Computed values

When AlZnMo₄C₂ (#187) is calculated with r2SCAN meta-GGA, the lightness (L*) is 74, the colour parameter a* is 5, the b* coordinate in CIELAB colour space is 4 and the C* value in CIELAB color space is 7.

When InNi₂Y₂ (#127) is calculated with r2SCAN meta-GGA, the ⟨V_Bader⟩(Y) is 15.7 Å3, the ⟨V_Bader⟩(Ni) is 20.3 Å3 and the ⟨V_Bader⟩(In) is 27.6 Å3.

When GaBiSe (#156) is calculated with r2SCAN+rVV10, the single-crystal elastic constant C11 is 93.1 GPa, the single-crystal elastic constant C12 is 37.1 GPa, the single-crystal elastic constant C13 is 3.8 GPa, the single-crystal elastic constant C33 is 43.8 GPa, the single-crystal elastic constant C44 is 4.5 GPa and the single-crystal elastic constant C14 is 0.2 GPa.

We ran HSE06 hybrid DFT on bonshtedtite (Na₃FeCO₇P) and found that its maximum magnitude of the atomic-sphere moment μ(Fe) is 3.47 Bohr magnetons.

We ran HSE06 hybrid DFT on Mg₃Cu₂Si₄O₁₄ (#15) and found that its calculated smallest direct gap is 2.21 eV and its calculated band gap with SOC is 2.15 eV.

We ran r2SCAN+U on PuCoCdO₆ (#163) and found that its ⟨V_Bader⟩(Cd) is 14.2 Å3, its ⟨V_Bader⟩(Co) is 7.2 Å3, its ⟨V_Bader⟩(Pu) is 13.1 Å3 and its ⟨V_Bader⟩(O) is 12.6 Å3.

We ran r2SCAN meta-GGA on TaTi₄C₄ (#87) and found that its ⟨V_Bader⟩(Ti) is 8.8 Å3, its ⟨V_Bader⟩(Ta) is 16.7 Å3 and its ⟨V_Bader⟩(C) is 12.8 Å3.

When Au₂Gd (#139) is calculated with r2SCAN meta-GGA, the maximum ρλ over the transport axes is 18.1 ×10⁻¹⁶ Ω m².

When MnCoNi4 (Pmmm) is calculated with r2SCAN meta-GGA, the atomic volume is 11 Å³/atom.

When Ca3Ga3NbSi2O14 (P321) is calculated with r2SCAN meta-GGA, the hole effective mass in the ab plane is 15 mₑ and the effective mass of holes in the c direction is 4.4 mₑ.

We ran r2SCAN meta-GGA on the 237Np Mössbauer effect in NpAlAcO₆ (#149) and found that its Np Mössbauer isomer shift with respect to NpAl₂ is -62 mm/s.

We ran r2SCAN meta-GGA on Ti5Ga2Ge (I4/mcm) and found that its plasma energy ħω_p is 2.45 eV, its rms electron group velocity at EF is 2.49 ×10⁵ m/s, its ρ·λ is 22.0 ×10⁻¹⁶ Ω m², its minimum plasma frequency is 2.21 eV, its maximum plasma frequency is 2.56 eV and its figure of merit ρλ along the optimal transport axis is 20.0 ×10⁻¹⁶ Ω m².

When MoZrSi (#62) is calculated with r2SCAN meta-GGA, the calculated energy band gap is 0.0 eV.

We ran r2SCAN meta-GGA on MoW₂Ta₆ (#12) and found that its lightness (L*) is 78, its colour parameter a* is 1, its b* coordinate in CIELAB colour space is 2 and its C* value in CIELAB color space is 2.

When Ba2CoF6 (I4/mmm) is calculated with r2SCAN+U, the avg. spin mag. moment per Co (own + induced) is 3 Bohr magnetons.

When PaOICl (#160) is calculated with r2SCAN+rVV10, the size of the spin moment per protactinium atom with spin-orbit interaction included is 0.59 Bohr magnetons and the spin contribution to the total magnetic moment with SOC is 0.93 μB per formula unit.